Computed values

When actinium palladium oxide (Ac5Pd2O12) (C2/m, No. 12) is calculated with HSE, the computed bandgap energy is 0.1 eV.
When NiCo2S4 (P4122) is calculated with HSE, the computed bandgap energy is 0.0 eV. Experiment gives NiCo2S4 (spinel, Fd-3m) a band gap of 0 eV (metallic, no gap).
When Pd4Pt4Cu (I4/mmm) is calculated with r²SCAN, the computed bandgap energy is 0.0 eV.
When silver magnesium tin sulfide (Ag2MgSnS4) (I-4, No. 82) is calculated with GW (G0W0@r2SCAN), the computed bandgap energy is 2.1 eV.
We ran HSE on CoRhIr2 (I4/mmm) and found that its computed bandgap energy is 0.0 eV.
We ran r2SCAN+rVV10 on lithium thallium cadmium bromide (LiTlCd2Br6) (C2/c, No. 15) and found that its computed bandgap energy is 3.0 eV.
When GeS (P21/m) is calculated with HSE, the computed bandgap energy is 0.5 eV. In the lab, GeS (orthorhombic, Pnma) shows a band gap of 1.8 eV.
When Zr3Zn (Pmma) is calculated with r²SCAN, the computed bandgap energy is 0.0 eV.
When Cd1 Cl2 O2 Pb2 (C2/m, No. 12) is calculated with HSE, the computed bandgap energy is 3.4 eV.
When platinum bromide (PtBr3) (R-3, No. 148) is calculated with HSE, the computed bandgap energy is 1.8 eV.
We ran r2SCAN+rVV10 on lanthanum manganese arsenide (La4Mn2As5) (P-3m1, No. 164) and found that its computed bandgap energy is 0.0 eV.
When MgI2·8H2O (Cmce, No. 64) is calculated with HSE, the computed bandgap energy is 5.0 eV.
We ran r²SCAN on intermetallic Ti5Pd6Al (Cmmm, No. 65) and found that its computed bandgap energy is 0.0 eV.
We ran HSE on Dy2 O14 S2 Te2 Zn1 (P-1, No. 2) (remark: 4f levels left out) and found that its computed bandgap energy is 5.8 eV.
When C18H30CoN8O10 (P-1) is calculated with HSE, the computed bandgap energy is 3.6 eV.
We ran HSE on lithium nickel iron fluoride (LiNiFeF6) (P4_2nm, No. 102) and found that its computed bandgap energy is 4.2 eV.